DFT-PBEsol predicts that a Nb_Ge center in ilmenite-type ZnGeO3 (Nb doping level: 12.5%) (remark: doubtful) has a total spin moment per cell of 0.481 μB and a maximum spin magnetic moment on a single atom of 0.233 μB. rVV10 predicts that an Ir_Se center in β-InSe (substitution level 1/16) (remark: doubtful) has a total spin moment per cell of 0.302 μB and a maximum spin magnetic moment on a single atom of 0.064 μB. DFT (LDA) predicts that a Cu_Zn center (site 2 of 7) in triclinic MgZn7S4Se4 (space group P1) (substitution level 1/14) (remark: doubtful) has a total spin moment per cell of 0.222 μB and a maximum spin magnetic moment on a single atom of 0.071 μB. DFT-PBEsol gives a Cu_Al center in MgAl2O4 spinel (substitution level 1/16) a total spin moment per cell of 1.998 μB and a maximum spin magnetic moment on a single atom of 0.883 μB. TASK gives a Ta_Sn center in chalcopyrite CdSnP2 (substitution level 1/8) a total spin moment per cell of 0.999 μB and a maximum spin magnetic moment on a single atom of 0.625 μB. DFT-PBEsol predicts that a Fe_Nb center in wolframite-type ScNbO4 (space group P2/c) (substitution level 1/4) has a total spin moment per cell of 3 μB and a maximum spin magnetic moment on a single atom of 2.088 μB. r²SCAN+D3(BJ) predicts that a C_N center (site 3 of 3) in monoclinic CaB2N3H13 (space group P2_1/c) (substitution level 1/12) has a total spin moment per cell of 1 μB. PBEsol+D3(BJ) predicts that a Te_I center in rhombohedral Ba2AgO6I (space group R-3) (substitution level 1/4) (remark: doubtful) has a total spin moment per cell of 0.002 μB and a maximum spin magnetic moment on a single atom of 0.000 μB. SCAN+rVV10 predicts that V substituting for Hg (site 4 of 4) in Hg7STe6 (space group I-4m2) (1 in 14) (remark: doubtful: the moment doesn't fit the electron count, so bands are partly filled on this k-mesh) has a total spin moment per cell of 2.778 μB and a maximum spin magnetic moment on a single atom of 2.435 μB. DFT (LDA) predicts that a V_Cs (q = 0) center in monoclinic CsH6AsC2Se2 (space group C2/c) (periodic cell with 48 atoms) has a total spin moment per cell of 0.914 μB and a maximum spin magnetic moment on a single atom of 0.091 μB. DFT-PBEsol gives a neutral I vacancy in CsVI3 (space group P63/mmc) (30-atom cell) (remark: not the ground state) a total spin moment per cell of 19 μB and a maximum spin magnetic moment on a single atom of 2.892 μB. r²SCAN+rVV10 predicts that a F_O center (2-fold site) in rhombohedral CaGa2As2O7 (space group R32) (substitution level 1/21) has a total spin moment per cell of 1 μB and a maximum spin magnetic moment on a single atom of 0.043 μB. DFT-PBEsol gives Mo substituting for Ta in TaCoSi (space group F-43m) (1 in 8) (remark: doubtful) a total spin moment per cell of 0.482 μB and a maximum spin magnetic moment on a single atom of 0.055 μB. DFT-PBEsol predicts that a neutral O vacancy in BaFeTeO6 (space group P312) (27-atom cell) has a total spin moment per cell of 8 μB and a maximum spin magnetic moment on a single atom of 2.655 μB. LAK predicts that As substituting for Se in YSeF (space group P63/mmc) (1 in 8) (remark: doubtful: the moment doesn't fit the electron count, so bands are partly filled on this k-mesh) has a total spin moment per cell of 0.852 μB and a maximum spin magnetic moment on a single atom of 0.277 μB. HSE06+D3(BJ) gives a V_In (q = 0) center (next to 1 Ga and 3 Te) in rhombohedral InGaSeTe (space group R3m) (periodic cell with 32 atoms) (remark: doubtful) a total spin moment per cell of 0.000 μB and a maximum spin magnetic moment on a single atom of 0.000 μB. r²SCAN+rVV10 gives a V_O (q = 0) center (3-fold site) in trigonal BaFeS2O8 (space group P-3) (periodic cell with 36 atoms) a total spin moment per cell of 12 μB and a maximum spin magnetic moment on a single atom of 3.530 μB. DFT-PBEsol gives a Mn_In center in tetragonal copper indium telluride (CuInTe2) (space group I-42d) (Mn doping level: 10%) (remark: doubtful: the moment doesn't fit the electron count, so bands are partly filled on this k-mesh) a total spin moment per cell of 4.25 μB and a maximum spin magnetic moment on a single atom of 4.052 μB. optB88-vdW predicts that Cd substituting for Sc in ScIn2AlN4 (space group Amm2) (1 in 4) has a total spin moment per cell of 1 μB and a maximum spin magnetic moment on a single atom of 0.215 μB. DFT-r2SCAN predicts that a V_Mg (q = 0) center (next to 12 Co and 4 Mg) in trigonal Mg3HfCo8 intermetallic (space group P3m1) (periodic cell with 36 atoms) (remark: doubtful) has a total spin moment per cell of 36.05 μB. DFT-r2SCAN predicts that an Y_i (q = 0) center in cubic Y4FeGa12 intermetallic (space group Im-3m) (periodic cell with 34 atoms) (remark: doubtful) has a total spin moment per cell of 3.28 μB. MS0 predicts that Pt substituting for Si (site 1 of 2) in SiO2 (space group P-1) (1 in 12) has a total spin moment per cell of 1.999 μB and a maximum spin magnetic moment on a single atom of 0.915 μB. DFT (LDA) gives a F_O center (site 2 of 3) in monoclinic GeS2O8 (space group C2/m) (substitution level 1/24) a total spin moment per cell of 1 μB and a maximum spin magnetic moment on a single atom of 0.253 μB. TASK gives a Cd_Na center in tetragonal KNaSmTaO5 (space group P4/nmm) (substitution level 1/4) a total spin moment per cell of 21 μB and a maximum spin magnetic moment on a single atom of 5.059 μB.